DFT results

Formula  Case  Functional  Remark  Result
W in place of Al at the Al₃Sc(111)/2L graphene coincidence interface  1 solute atom/0.87 nm², supercell matching 3:16 surface cells, rotation θ = 30°, ε(graphene) = 1.8%, 1.8%  r2SCAN+rVV10  not checked against measurements; an idealized interface, with no sites tried inside the graphene  solute segregation energy to the energetically preferred site from a substitutional site in bulk Al₃Sc (negative if bound) 0.11 eV
2H-AlN  Ti_Al, spin-polarized, total moment 0 μB at charge state +1 and 1 μB at charge state 0  r²SCAN  such barriers missed their lab check, and real ones can be far lower  Marcus barrier for electron capture in charge state +1 0.24 eV; height of the crossing point above the initial-state minimum in the configuration coordinate diagram, hole capture at q = 0 2.10 eV; Marcus barrier for hole capture in charge state 0 1.87 eV
vapor-phase reaction of the acetylacetonate complex Cu(acac) with SiH₄ yielding CuH(SiH₃)(acac)  acac: acetylacetonate  ωB97M-V//ωB97X-D3(BJ)  this method missed its lab check on transition metals' reaction enthalpies; a species has a lower, rearranged form; a species is a high-lying triplet, not what would really form  ΔH_rxn at 298 K 205.5 kJ/mol; Gibbs free energy of reaction at 100 °C and 1 bar 243.4 kJ/mol; Gibbs free energy of reaction at 200 °C and 1 bar 254.1 kJ/mol; Gibbs free energy of reaction at 300 °C and 1 bar 264.6 kJ/mol; Gibbs free energy of reaction at 400 °C and 1 bar 274.9 kJ/mol
amorphous indium gallium zinc oxide with an atomic ratio of In:Ga:Zn = 3:2:1  In atom (bonded to 6 O; 3.70 Å from the defect) at an O vacancy (charge +2; the missing O was bonded to 2 In, 1 Ga and 1 Zn; nearest metals Ga at 2.0 Å, In at 2.1 Å, Zn at 2.2 Å, In at 2.2 Å and In at 3.4 Å)  LAK on r2SCAN geometries  such values missed their lab check, which had only other elements; a learned potential made the glass  ¹¹⁵In nuclear quadrupole coupling constant (C_Q) 243 MHz
m-HfO₂  Mg_Hf-W_Hf, charge -2, spin 1, about C1 symmetry, nucleus: Hf with 7 O at 2.04 to 2.25 Å, 3.42 Å from the atom with the most spin  HSE06  hardly checked against measurements for such a metal; the isotropic part lacks core polarization  isotropic hyperfine coupling constant of ¹⁷⁷Hf 8.00 MHz; axial part (A∥ − A_iso)/2 of the ¹⁷⁷Hf hyperfine tensor 0.24 MHz
α-quartz SiO₂  P_Si-Sn_Si, total magnetization (μB): 1 for q = 0, 0 for q = -1, metastable minimum for q = -1  r²SCAN  such energies were too low in their lab check  E_em for electron capture at q = 0 (vertical, if radiative) 0.73 eV; vertical absorption energy for exciting an electron from the defect at charge -1 to the conduction band 3.66 eV; E_em for hole capture at q = -1 (vertical, if radiative) 2.94 eV; optical ionization energy (vertical) for hole detrapping from charge 0 5.87 eV
oxidative attack of aqueous H₂O₂, together with HF, on the Si–Ge bond of the SiGe model cluster SiH(OH)₂-GeH₃  3 extra explicit H2O, preassociated etchant at 1 mol/L, multistep oxidation  ωB97M-V/SMD//B3LYP-D4  this method missed its lab check  ΔE_elec of the product complex vs. separated reactants -525.6 kJ/mol
amorphous In-Ga oxide (In:Ga = 1:1)  Ga atom (bonded to 5 O at 1.84 to 2.18 Å), defect-free, quenched sample 8  HSE06 on r2SCAN geometries  such values missed their lab check; a learned potential made the glass  gallium-71 quadrupolar coupling C_Q 16.0 MHz
shorted wurtzite-Al₀.₆₇Sc₀.₃₃N (0001) capacitor with Mo(110) as the lower and Al(111) as the upper electrode  8 cation planes thick, ordered alloy with zigzag chains of the rarer cation, bcc Mo and fcc Al strained to fit the film, abrupt single-domain model, polarized toward the top interface, planes counted from the interface that the polarization points away from  r2SCAN+rVV10  not checked against measurements  average cation Bader charge in cation layer 1 2.18 e; average cation Bader charge in cation layer 2 2.23 e; average cation Bader charge in cation layer 3 2.23 e; average cation Bader charge in cation layer 4 2.23 e; average cation Bader charge in cation layer 5 2.23 e; average cation Bader charge in cation layer 6 2.22 e
bare cubic zinc-blende ZnS(110)  etch step *ZnF + HF(g) → *ZnF-F + H (on 1 S) (HF splitting its H-F bond; once the site has reacted with 1 HF), 1.22 nm² supercell  HSE06-D3(BJ)//r2SCAN+rVV10  not checked against measurements  initial-state adsorption energy E_ads (negative values indicate binding) -1.17 eV; reaction energy from the separated reactants to the product -0.20 eV
amorphous SrTiO3  reaction Sr-O + H2 → Sr-H + H-O of one molecule with one Sr-O bond, at one 2.48 Å bond picked as typical, with the attacked Sr bonded to 6 O, and the leaving O to 1 Ti and 3 Sr at angles of 99°, 110° and 149° to the bond, in the product  r2SCAN+rVV10  a learned potential made the glass; other bonds change too; reducing the cations instead may be far more favourable; the attacked bond doesn't fully break  Bader charge on the attacked Sr atom 1.60 e; Bader effective charge of the departing O atom -1.38 e; Bader charge on the attacking H atom of the molecule -0.64 e; Bader charge of the transferred hydrogen 0.61 e
amorphous indium gallium zinc oxide with an atomic ratio of In:Ga:Zn = 2:3:1  In atom (with a share of the trapped electrons; neighbours O at 2.08, 2.11 and 2.18 Å; nearest metal Ga at 2.71 Å; 1.66 Å from the defect) at an O vacancy (charge 0; the missing O was bonded to 2 In and 1 Ga; nearest metals Ga at 1.5 Å, In at 1.7 Å, In at 2.5 Å, Ga at 2.8 Å and Zn at 3.1 Å)  r2SCAN ΔSCF  not checked against measurements; a learned potential made the glass  ΔE_B(In 3d) with respect to the pristine-film In average -0.29 eV
iridium (100) surface, bare before adsorption, with 10.2 × 10¹⁴ Cl atoms/cm² adsorbed  reaction 1/2 Cl2(g) → Cl(surface), 1.18 nm² supercell  RPBE//r2SCAN+rVV10  r2SCAN+rVV10 missed its lab check  mean differential reaction energy over the range from zero to this coverage -1.14 eV; ΔE_r averaged over the coverage interval starting at 6.8 nm⁻² and ending at this coverage -0.34 eV
non-crystalline Ga-Zn oxide of metal composition Ga:Zn = 1:2  Ga atom (bonded to 5 O; 3.33 Å from the defect) at an O vacancy holding one H (charge -1; as H on metal; the missing O was bonded to 4 Zn; nearest metals Zn at 1.7 Å, Zn at 2.0 Å, Zn at 2.3 Å, Zn at 2.7 Å and Zn at 3.3 Å)  r²SCAN  not checked against measurements; a learned potential made the glass; it may ionize in a larger cell; metals trap two of the electrons, and in HSE06 such forms are almost never as stable as charge +1; includes a lasting rearrangement of the glass; without the cell's charged background, about 0.2 eV higher per unit of positive charge; with the core hole its sign may differ  Ga 1s XPS binding energy shift (initial-state approximation) referenced to the mean of all Ga sites in the defect-free film -0.10 eV; initial-state gallium 1s core-electron binding energy minus that of the same atom without the defect -0.28 eV
bare Ti(0001) slab  C atom (in C3H7Si; bonded to 3 H and Si) of reacted SiMe3Cl (split into C3H7Si (on Ti), 2 × H (on Ti) and Cl (on Ti)), at a coverage of 0.84/nm²  RPBE ΔSCF on r2SCAN+rVV10 geometries  its lab check passed, but had no case like this; other products may be lower  C 1s binding energy (referenced to the Fermi level, calibrated to one measured line) 284.46 eV
monoclinic ZrO₂  Cl_O-Si_Zr, charge -1, on the O site with 3 Zr at 2.05 to 2.16 Å, atom: Zr with 6 O at 2.09 to 2.33 Å and 1 Cl at 2.76 Å, 2.8 Å from the defect  r2SCAN ΔSCF  such values missed their lab check, which had only other elements  ΔBE(Zr 3d) vs. defect-free bulk -0.47 eV; Zr 3d BE shift due to initial-state effects, relative to the perfect lattice -0.06 eV; final-state contribution to the Zr 3d core-level shift relative to the perfect crystal -0.41 eV